When LaYNb<sub>2</sub>O<sub>8</sub> [C2] is calculated with GGA-PBE, the calculated largest energy gap near the Fermi level is 3.760 eV and the calculated E<sub>LUMO</sub> − E<sub>HOMO</sub> is 3.760 eV.
We ran DFT-LDA on the (11-20) surface of TiMoN<sub>2</sub> [P-6m2] (8.6 Å thick film) and found that its workfunction is 4.32 eV.
When Ga substituting for Ge in alpha-quartz GeO2 [P3121] (16.7% Ga) is calculated with GGA-PBEsol (remark: doubtful: this method may have relaxed the cell to another structure than the given one), the highest spin moment of any atom is 0.195 μ_B.
When LaSbO<sub>4</sub> [Cmc2<sub>1</sub>] is calculated with GGA-PBEsol, the average volume per atom is 13.6 Å^3/atom.